DFT results

DFT-r2SCAN run on Al2NP (Pmc21), -4.5% uniaxial strain along [010], other dimensions held finished: energy relative to the unstrained cell = 22.60 meV/atom, uniaxial stress, positive in tension = -10.93 GPa
optB88-vdW run on 2H-WSe2 (P6_3/mmc, #194), [11-20], [0001] shear strain component = +1.5% finished: energy relative to the unstrained cell = 0.204 meV/atom, shear stress = 0.206 GPa
DFT (LDA) run on MgZnO2 (P-6m2, #187), +3% (10-10) biaxial strain finished: energy relative to the unstrained cell = 10.17 meV/atom, mean in-plane stress, positive in tension = 5.029 GPa
EAM (force field) run on AlCu (P6/mmm, #191), [1-100] axis strained by +2.4%, remaining dimensions unchanged finished: energy relative to the unstrained cell = 4.516 meV/atom, uniaxial stress, positive in tension = 3.927 GPa
DFT-r2SCAN run on Rb3KI4 (Cmmm, #65), -2% (001) biaxial strain finished: energy relative to the unstrained cell = 2.586 meV/atom, mean in-plane stress, positive in tension = -0.439 GPa
PBEsol+D3 run on InAlBP3 (Cm, #8), ε_[010] = +2.4%, uniaxial finished: energy relative to the unstrained cell = 4.426 meV/atom, uniaxial stress, positive in tension = 3.132 GPa
MS1 run on Li2TaBiO6 (R3, #146), +1% (0001) biaxial strain finished: energy relative to the unstrained cell = 1.163 meV/atom, mean in-plane stress, positive in tension = 2.161 GPa
SevenNet-l3i5 (machine-learned potential) run on SrOs2O6 (P-31m, #162), +1% (0001) biaxial strain finished: energy relative to the unstrained cell = 2.168 meV/atom, mean in-plane stress, positive in tension = 2.467 GPa
rigid-ion Morse (force field) run on argutite (GeO2), [001], [110] shear strain component = +6.75% finished: energy relative to the unstrained cell = 22.80 meV/atom, shear stress = 11.56 GPa
MACE-MPA-0 (machine-learned potential) run on Zn2SSe (P3m1, #156), ε_[0001] = +1.5%, uniaxial finished: energy relative to the unstrained cell = 1.650 meV/atom, uniaxial stress, positive in tension = 1.597 GPa
DFT-r2SCAN run on Al2GaB2P5 (Cm, #8), ε_[010] = +3%, uniaxial finished: energy relative to the unstrained cell = 8.090 meV/atom, uniaxial stress, positive in tension = 5.057 GPa
DFT-PBEsol run on BaSrMgB2S6 (Cm), +2% biaxial strain in the (100) plane finished: energy relative to the unstrained cell = 5.616 meV/atom, mean in-plane stress, positive in tension = 2.047 GPa
PET-OMat-S (machine-learned potential) run on CdSiBi2 (I-42d, #122), ε_[100] = +2%, uniaxial finished: energy relative to the unstrained cell = 1.000 meV/atom, uniaxial stress, positive in tension = 0.471 GPa
DFT-PBEsol run on Al3As2Sb (I-4m2, #119), +2.25% (110) biaxial strain finished: energy relative to the unstrained cell = 7.258 meV/atom, mean in-plane stress, positive in tension = 2.040 GPa
SCAN+rVV10 run on wolframite-type MgWO4, +1% (001) biaxial strain finished: energy relative to the unstrained cell = 1.660 meV/atom, mean in-plane stress, positive in tension = 2.730 GPa
DFT-r2SCAN run on Ga2Te5 (I4/m, #87), ε_[001] = -1.2%, uniaxial finished: energy relative to the unstrained cell = 0.895 meV/atom, uniaxial stress, positive in tension = -0.723 GPa